Calculated properties

According to r2SCAN+rVV10, Sn-119 Moessbauer spectrometry of orthorhombic RbSn3As3 (space group Pnma) has a ⟨δ⟩ relative to CaSnO3 or SnO2 of 2.26 mm/s.

At the r²SCAN level, Sn-119 Moessbauer spectrometry of monoclinic La2PtSn3 (space group Cm) shows a ⟨δ⟩ relative to CaSnO3 or SnO2 of 2.01 mm/s.

According to r²SCAN, Sn-119 Moessbauer spectrometry of tetragonal Pd15Sn4Bi (space group P4/mmm) has a ⟨δ⟩ relative to CaSnO3 or SnO2 of 1.70 mm/s.

At the r²SCAN level, Sn-119 Moessbauer spectrometry of orthorhombic Sr3Mg4Sn4 (space group Immm) shows a ⟨δ⟩ relative to CaSnO3 or SnO2 of 1.81 mm/s.

At the r2SCAN+rVV10 level, the 119Sn Mössbauer spectrum of SnTeSe (space group Pmn21) shows a ⟨δ⟩ relative to CaSnO3 or SnO2 of 1.61 mm/s.

According to r2SCAN+rVV10, Sn-119 Moessbauer spectrometry of tetragonal Sn5AsTe4 (space group I4/mmm) has a ⟨δ⟩ relative to CaSnO3 or SnO2 of 3.25 mm/s.

At the r2SCAN+rVV10 level, Sn-119 Moessbauer spectrometry of ottemannite Sn2S3 shows a ⟨δ⟩ relative to CaSnO3 or SnO2 of 2.30 mm/s.

At the r²SCAN level, Sn-119 Moessbauer spectrometry of orthorhombic Ca3Zn6Sn5 (space group Pmmn) shows a ⟨δ⟩ relative to CaSnO3 or SnO2 of 2.04 mm/s.

At the r2SCAN+rVV10 level, Sn-119 Moessbauer spectrometry of orthorhombic BaMnSnSe4 (space group Fdd2) shows a ⟨δ⟩ relative to CaSnO3 or SnO2 of 1.57 mm/s.

At the r²SCAN level, Sn-119 Moessbauer spectrometry of tetragonal La2MgNi3Sn4 (space group P-4m2) shows a ⟨δ⟩ relative to CaSnO3 or SnO2 of 1.74 mm/s.

At the r²SCAN level, Sn-119 Moessbauer spectrometry of orthorhombic Ba3Mg4Sn4 (space group Immm) shows a ⟨δ⟩ relative to CaSnO3 or SnO2 of 1.86 mm/s.

According to r²SCAN, Sn-119 Moessbauer spectrometry of monoclinic Y2GaSn2 (space group C2/m) has a ⟨δ⟩ relative to CaSnO3 or SnO2 of 1.88 mm/s.